Calculations on a free-standing (010) film of 6 cation layers cut from brookite (Pbca) TiO2 (indexed on a 9.2 × 5.4 × 5.1 Å cell, with 2 H2O taken up on each face per 47 Å² cell) with PBEsol on r2SCAN+rVV10 geometries (remark: not checked against measurements; these methods wrongly put other TiO2 phases below rutile) yield an energy with respect to bulk rutile (P42/mnm) and gas-phase H2O at 0 K of -7.9 meV per cation and a total energy of the uncleaved crystal relative to that of bulk rutile (space group P42/mnm) of -41.9 meV per cation.